PdNi3SiGe3 (space group Pm) | DFT-PBE | average volume per atom 14.3 Å³/atom
monoclinic Na$_2$LaYO$_4$ (space group C2/m), -1% uniaxial strain along [100] | SevenNet-l3i5 (machine-learned potential) | average volume per atom 15.3 Å³/atom
tetragonal ordered Sc$_{0.6}$Ga$_{0.2}$Al$_{0.2}$N (space group I4mm), -1.5% biaxial strain in the (001) plane | DFT-PBEsol | average volume per atom 10.2 Å³/atom
monoclinic ZnHfTa$_2$O$_8$ (space group P2) | MACE-MPA-0 (machine-learned potential) | average volume per atom 12.0 Å³/atom